crystal; space group; method; remark; energy relative to the composition-weighted average of InGaAs2 and InGaP2 in their Amm2 forms [meV/atom]
In4Ga4As3P5; Amm2; LDA; doubtful: it includes the strain energy of another functional's geometry; 4.348